Simulation summary

Crystal & System & Functional & Remark & Result \\
\hline
beryllium–neon neutral-atom pair in isolation & lowest state found, E(AB) − E(A) − E(B) & scalar-relativistic MP2 & not checked against measurements & interaction energy ΔE_int at 1.2 Å 3.912 eV; interaction energy ΔE_int at 1.3 Å 2.800 eV; interaction energy ΔE_int at 1.4 Å 2.138 eV; interaction energy ΔE_int at 1.5 Å 1.716 eV; interaction energy ΔE_int at 1.6 Å 1.419 eV; interaction energy ΔE_int at 1.8 Å 0.991 eV \\
an isolated pair of neutral Tc and In atoms & lowest electronic state found, relative to the separate atoms & scalar-relativistic ωB97M-V & not checked against measurements & interaction energy ΔE_int at 0.35 Å 8337.0 eV; interaction energy ΔE_int at 0.4 Å 5714.0 eV; interaction energy ΔE_int at 0.45 Å 4086.5 eV; interaction energy ΔE_int at 0.5 Å 3027.6 eV; interaction energy ΔE_int at 0.6 Å 1735.7 eV; interaction energy ΔE_int at 0.7 Å 1005.5 eV \\
beryllium–xenon neutral-atom pair in isolation & lowest state found, E(AB) − E(A) − E(B) & scalar-relativistic CCSD(T) & not checked against measurements & interaction energy ΔE_int at 0.125 Å 9845.9 eV; interaction energy ΔE_int at 0.15 Å 7197.3 eV; interaction energy ΔE_int at 0.2 Å 4244.2 eV; interaction energy ΔE_int at 0.25 Å 2672.3 eV; interaction energy ΔE_int at 0.3 Å 1770.4 eV; interaction energy ΔE_int at 0.35 Å 1232.9 eV \\
selenium–bismuth neutral-atom pair in isolation & lowest state found, E(AB) − E(A) − E(B) & scalar-relativistic ωB97M-V & not checked against measurements; lacks spin-orbit coupling, which matters here & interaction energy ΔE_int at 1.8 Å 5.679 eV; interaction energy ΔE_int at 2 Å 0.009 eV; interaction energy ΔE_int at 2.2 Å -2.189 eV \\
vanadium–iodine neutral-atom pair in isolation & lowest state found, E(AB) − E(A) − E(B) & scalar-relativistic LDA & not checked against measurements & interaction energy ΔE_int at 1.3 Å 48.88 eV; interaction energy ΔE_int at 1.4 Å 32.02 eV; interaction energy ΔE_int at 1.5 Å 20.28 eV; interaction energy ΔE_int at 1.6 Å 12.23 eV; interaction energy ΔE_int at 1.8 Å 2.953 eV; interaction energy ΔE_int at 2 Å -1.399 eV \\
helium–xenon neutral-atom pair in isolation & lowest state found, E(AB) − E(A) − E(B) & scalar-relativistic CCSD(T) & the same calculation in r2SCAN missed its lab check on noble gases' repulsion below 80 eV & interaction energy ΔE_int at 0.15 Å 3670.3 eV; interaction energy ΔE_int at 0.2 Å 2198.2 eV; interaction energy ΔE_int at 0.25 Å 1413.0 eV; interaction energy ΔE_int at 0.3 Å 946.5 eV; interaction energy ΔE_int at 0.35 Å 660.6 eV; interaction energy ΔE_int at 0.4 Å 480.3 eV \\
beryllium–molybdenum neutral-atom pair in isolation & lowest state found, E(AB) − E(A) − E(B) & scalar-relativistic PBE0 & not checked against measurements & interaction energy ΔE_int at 1.4 Å 6.181 eV; interaction energy ΔE_int at 1.5 Å 4.216 eV; interaction energy ΔE_int at 1.6 Å 2.794 eV; interaction energy ΔE_int at 1.8 Å 0.939 eV; interaction energy ΔE_int at 2 Å -0.092 eV; interaction energy ΔE_int at 2.2 Å -0.686 eV \\
an isolated pair of neutral B and Cr atoms & lowest electronic state found, relative to the separate atoms & scalar-relativistic r2SCAN & not checked against measurements & interaction energy ΔE_int at 0.1 Å 8767.4 eV; interaction energy ΔE_int at 0.125 Å 6148.9 eV; interaction energy ΔE_int at 0.15 Å 4524.7 eV; interaction energy ΔE_int at 0.2 Å 2649.6 eV; interaction energy ΔE_int at 0.25 Å 1650.8 eV; interaction energy ΔE_int at 0.3 Å 1081.8 eV \\
phosphorus–chlorine neutral-atom pair in isolation & lowest state found, E(AB) − E(A) − E(B) & scalar-relativistic CCSD(T) & not checked against measurements & interaction energy ΔE_int at 0.15 Å 9228.5 eV; interaction energy ΔE_int at 0.2 Å 5323.9 eV; interaction energy ΔE_int at 0.25 Å 3347.4 eV; interaction energy ΔE_int at 0.3 Å 2273.2 eV; interaction energy ΔE_int at 0.35 Å 1653.1 eV; interaction energy ΔE_int at 0.4 Å 1203.4 eV \\
potassium–molybdenum neutral-atom pair in isolation & lowest state found, E(AB) − E(A) − E(B) & scalar-relativistic MP2 & not checked against measurements & interaction energy ΔE_int at 1.4 Å 25.23 eV; interaction energy ΔE_int at 1.5 Å 17.13 eV; interaction energy ΔE_int at 1.6 Å 11.79 eV; interaction energy ΔE_int at 1.8 Å 6.061 eV; interaction energy ΔE_int at 2 Å 3.336 eV \\
zirconium–barium neutral-atom pair in isolation & lowest state found, E(AB) − E(A) − E(B) & scalar-relativistic LDA & not checked against measurements & interaction energy ΔE_int at 0.35 Å 8483.3 eV; interaction energy ΔE_int at 0.4 Å 5824.0 eV; interaction energy ΔE_int at 0.45 Å 4183.7 eV; interaction energy ΔE_int at 0.5 Å 3105.7 eV; interaction energy ΔE_int at 0.6 Å 1780.6 eV; interaction energy ΔE_int at 0.7 Å 1035.1 eV \\
selenium–tungsten neutral-atom pair in isolation & lowest state found, E(AB) − E(A) − E(B) & scalar-relativistic r2SCAN & not checked against measurements; lacks spin-orbit coupling, which matters here & interaction energy ΔE_int at 1 Å 195.0 eV; interaction energy ΔE_int at 1.1 Å 124.2 eV; interaction energy ΔE_int at 1.2 Å 79.98 eV; interaction energy ΔE_int at 1.3 Å 50.91 eV; interaction energy ΔE_int at 1.4 Å 30.97 eV; interaction energy ΔE_int at 1.5 Å 17.92 eV \\
an isolated pair of neutral Si and I atoms & lowest electronic state found, relative to the separate atoms & scalar-relativistic LDA & not checked against measurements & interaction energy ΔE_int at 0.25 Å 7852.4 eV; interaction energy ΔE_int at 0.3 Å 5236.7 eV; interaction energy ΔE_int at 0.35 Å 3612.2 eV; interaction energy ΔE_int at 0.4 Å 2542.0 eV; interaction energy ΔE_int at 0.45 Å 1840.5 eV; interaction energy ΔE_int at 0.5 Å 1370.8 eV \\
Co–Co pair (neutral atoms, isolated) & lowest state found, E(AB) − E(A) − E(B) & scalar-relativistic MP2 & not checked against measurements; far from CCSD(T), as second order isn't enough & interaction energy ΔE_int at 1.1 Å 32.32 eV; interaction energy ΔE_int at 1.2 Å 15.79 eV; interaction energy ΔE_int at 1.3 Å 5.874 eV; interaction energy ΔE_int at 1.4 Å 0.367 eV; interaction energy ΔE_int at 1.5 Å -2.810 eV; interaction energy ΔE_int at 1.6 Å -1.114 eV \\
chromium–iodine neutral-atom pair in isolation & lowest state found, E(AB) − E(A) − E(B) & scalar-relativistic r2SCAN & not checked against measurements & interaction energy ΔE_int at 0.3 Å 8062.3 eV; interaction energy ΔE_int at 0.35 Å 5451.1 eV; interaction energy ΔE_int at 0.4 Å 3835.8 eV; interaction energy ΔE_int at 0.45 Å 2778.4 eV; interaction energy ΔE_int at 0.5 Å 2027.3 eV; interaction energy ΔE_int at 0.6 Å 1098.2 eV \\
an isolated pair of neutral O and Sb atoms & lowest electronic state found, relative to the separate atoms & scalar-relativistic MP2 & not checked against measurements & interaction energy ΔE_int at 1.1 Å 39.44 eV; interaction energy ΔE_int at 1.2 Å 21.25 eV; interaction energy ΔE_int at 1.3 Å 9.916 eV; interaction energy ΔE_int at 1.4 Å 3.082 eV; interaction energy ΔE_int at 1.5 Å -0.880 eV; interaction energy ΔE_int at 1.6 Å -3.038 eV \\
zirconium–rhenium neutral-atom pair in isolation & lowest state found, E(AB) − E(A) − E(B) & scalar-relativistic MP2 & not checked against measurements; lacks spin-orbit coupling, which matters here; less sure, as one determinant describes the pair poorly & interaction energy ΔE_int at 2 Å -3.186 eV \\
neon–rhodium neutral-atom pair in isolation & lowest state found, E(AB) − E(A) − E(B) & scalar-relativistic CCSD(T) & not checked against measurements & interaction energy ΔE_int at 0.6 Å 485.8 eV; interaction energy ΔE_int at 0.7 Å 282.3 eV; interaction energy ΔE_int at 0.8 Å 173.5 eV; interaction energy ΔE_int at 1 Å 70.76 eV; interaction energy ΔE_int at 1.1 Å 45.22 eV; interaction energy ΔE_int at 1.2 Å 28.75 eV \\
nitrogen–chromium neutral-atom pair in isolation & lowest state found, E(AB) − E(A) − E(B) & scalar-relativistic CCSD(T) & not checked against measurements & interaction energy ΔE_int at 0.1 Å 12038.1 eV; interaction energy ΔE_int at 0.125 Å 8407.7 eV; interaction energy ΔE_int at 0.15 Å 6145.3 eV; interaction energy ΔE_int at 0.2 Å 3541.8 eV; interaction energy ΔE_int at 0.25 Å 2191.9 eV; interaction energy ΔE_int at 0.3 Å 1442.3 eV \\
manganese–rhodium neutral-atom pair in isolation & lowest state found, E(AB) − E(A) − E(B) & scalar-relativistic PBE0 & not checked against measurements & interaction energy ΔE_int at 0.6 Å 996.0 eV; interaction energy ΔE_int at 0.7 Å 539.1 eV; interaction energy ΔE_int at 0.8 Å 304.0 eV; interaction energy ΔE_int at 0.9 Å 178.2 eV; interaction energy ΔE_int at 1 Å 106.8 eV; interaction energy ΔE_int at 1.1 Å 63.88 eV \\
potassium–manganese neutral-atom pair in isolation & lowest state found, E(AB) − E(A) − E(B) & scalar-relativistic CCSD(T) & not checked against measurements & interaction energy ΔE_int at 1.1 Å 49.37 eV; interaction energy ΔE_int at 1.2 Å 33.50 eV; interaction energy ΔE_int at 1.3 Å 23.04 eV; interaction energy ΔE_int at 1.4 Å 16.19 eV; interaction energy ΔE_int at 1.5 Å 11.67 eV; interaction energy ΔE_int at 1.6 Å 8.612 eV \\
an isolated pair of neutral Mo and Sn atoms & lowest electronic state found, relative to the separate atoms & scalar-relativistic PBE0 & not checked against measurements & interaction energy ΔE_int at 2.4 Å -1.018 eV \\
zinc–mercury neutral-atom pair in isolation & lowest state found, E(AB) − E(A) − E(B) & scalar-relativistic ωB97M-V & not checked against measurements & interaction energy ΔE_int at 1.4 Å 35.23 eV; interaction energy ΔE_int at 1.5 Å 23.13 eV; interaction energy ΔE_int at 1.6 Å 15.27 eV; interaction energy ΔE_int at 1.8 Å 6.746 eV; interaction energy ΔE_int at 2 Å 3.027 eV; interaction energy ΔE_int at 2.2 Å 1.374 eV \\
an isolated pair of neutral Fe and Se atoms & lowest electronic state found, relative to the separate atoms & scalar-relativistic PBE0 & not checked against measurements & interaction energy ΔE_int at 0.6 Å 791.1 eV; interaction energy ΔE_int at 0.7 Å 468.6 eV; interaction energy ΔE_int at 0.8 Å 281.0 eV; interaction energy ΔE_int at 0.9 Å 169.7 eV; interaction energy ΔE_int at 1 Å 102.5 eV; interaction energy ΔE_int at 1.1 Å 63.52 eV \\